DFT results

optB88-vdW on rev-vdW-DF2 geometries gives an ordered monolayer of the phosphonic acid C18H39O3P (R-PO(OH)2 → RPO3* + H2, R = octadecyl) on bare Ni(111) (4.81 molecules per nm², 1 per cell) (remark: not checked against measurements; uncertain by about 0.2 μB) a change in the ferromagnetic slab's spin moment on coating of 0.6 μB per molecule.